At the DFT-r2SCAN level, an Ag3 Ca1 In1(1 0 0) slab (No. 107) (6.2 Å thick film) shows an electron work function of 3.39 eV.
According to DFT-r2SCAN, an Al2 Co3 W1(1 1 0) slab (No. 123) (7.7 Å thick film) has a theoretical bandgap of 0.00 eV.
At the DFT-PBEsol level, Cr_V in O6 Ti2 V1 (No. 21) (1-in-4 replacement) shows an energy of substitution of 1.75 eV.
At the DFT-r2SCAN level, Ba2 Ga1 Se1 (No. 11) shows a unit cell dimension a of 4.777 angstrom, a unit-cell parameter b of 4.544 angstrom, a c-axis lattice parameter of 13.91 angstrom, a ρ_calc of 4.728 g/cm^3, a mean nearest-neighbour (NN) spacing of 3.138 angstrom and an average distance d_avg from Ga to the 2 nearest atoms of 2.650 angstrom.
At the DFT-PBEsol level, Mo_Ta in Ge1 Mn3 Ta2 (No. 166) (1-in-8 replacement) shows an energy of substitution of 0.61 eV.
At the DFT-HSE06 level, Br6 K1 Rb5 (No. 8) shows a ΔEf of -1.91 eV atom⁻¹.
According to DFT-HSE06, the (110) surface of Zr2RuZn (P4/mmm) (4.6 Å film) has a density of states within about 0.2 eV of the Fermi energy of 0.878 states/eV per atom.
At the DFT-PBEsol level, Ni_Zn (site 1 of 4) in Nb1 Ti3 Zn8 (No. 156) (1-in-24 replacement) shows a density of states within about 0.4 eV of the Fermi energy of 0.837 states/eV per atom, a spin polarisation in the vicinity of the Fermi level of -5.81 %, a total spin magnetic moment of the cell of 9.219 Bohr magnetons and a largest on-site spin moment of 0.947 Bohr magnetons.
At the DFT (LDA) level, the (111) surface of vacancy-ordered double perovskite K2TiCl6 (Fm-3m) (22.5 Å film) shows a conduction band minimum below the vacuum level of 4.85 eV.
At the DFT-r2SCAN level, a Nb3 V5(1 0 0) slab (No. 65) (7.8 Å thick film) shows a theoretical bandgap of 0.00 eV.
At the PET-OMat-S (machine-learned potential) level, Ti5S4 (I4/m) shows a shear modulus (VRH average) of 53.62 GPa, an E_Hill of 136.0 GPa, an elastic tensor component C11 of 149.1 GPa, an elastic tensor component C12 of 92.18 GPa, an elastic tensor component C13 of 50.05 GPa and an elastic tensor component C33 of 199.2 GPa.
At the DFT-r2SCAN level, neutral v_O (site 2 of 4) in Lu2 O4 Zn1 (No. 12) (relative to the pure elements, supercell of 28 atoms) shows a defect formation enthalpy ΔHf of 5.36 eV.
At the DFT-HSE06 level, Se_O (site 1 of 2) in Cr1 F2 O2 (No. 14) (1-in-16 replacement) (remark: doubtful: a label or description may not fit the structure that was computed) shows a theoretical largest gap near EF of 1.974 eV and a theoretical energy gap between occupied and unoccupied states of 1.974 eV.
At the DFT-r2SCAN level, a Co2 Ni1 Pd1(11-20) slab (No. 187) (3.8 Å thick film) shows an electron work function of 4.44 eV.
At the DFT-r2SCAN level, Fe_Cu (5-fold site) in α-Cu3V2O8 (No. 2) (1-in-6 replacement) shows a unit cell dimension a of 5.153 angstrom, a unit-cell parameter b of 5.317 angstrom, a c-axis lattice parameter of 6.561 angstrom, a ⟨d⟩ from the doped site to its 5 NNs of 1.963 angstrom and a ΔV_atom/V_atom of 0.041 %.
At the DFT-HSE06 level, an O4 Ti1 V1(1 0 0) slab (No. 51) (7.6 Å thick film) (remark: doubtful: the run may have ended in a false, metastable or unconverged electronic or spin state) shows an electron work function of 5.55 eV.
At the r²SCAN+rVV10 level, FeCoPtNi (I-4m2) (remark: doubtful: it includes the strain energy of another functional's geometry) shows a ΔEf of -0.17 eV atom⁻¹.
According to r²SCAN+D4, Ga_Hg in Hg1 Se1 (No. 136) (1-in-16 replacement) (remark: doubtful) has an energy of substitution of -0.42 eV.
According to MS-PBEl, As1 Li2 S3 Se1 Tl1 (No. 8) has a directional harmonic mean hole mass ⟨1/mh*⟩⁻¹ of 0.525 m_e and a mixing energy relative to Li2TlAsS4 and Li2TlAsSe4 in the I-42m structure of 0.905 meV atom⁻¹.
According to PET-OMat-S (machine-learned potential), Al1 Ga1 Mn2 Nb2 Ni2 (No. 115) has a volume of 13.5 Å³/atom.
At the AM05 level, the (0001) surface of PdNi2Sn4 (R-3m) (8.9 Å film) shows a theoretical bandgap of 0.00 eV.
According to DFT-PBEsol, Y_Nb in Nb1 S1 (No. 156) (1-in-18 replacement) has an energy of substitution of -1.24 eV.
According to DFT-PBEsol, Cu3AgV4O12 (Im-3) (remark: doubtful: the cell and its end members may not have kept one structure) has a mixing energy relative to CuVO3 and AgVO3 in the Im-3 structure of -42.15 meV atom⁻¹.
According to DFT-PBEsol, Bi_Se in Cd1 Hg1 Mg2 Se4 (No. 121) (1-in-16 replacement) (remark: doubtful) has a total spin magnetic moment of the cell of 0.333 Bohr magnetons and a largest on-site spin moment of 0.100 Bohr magnetons.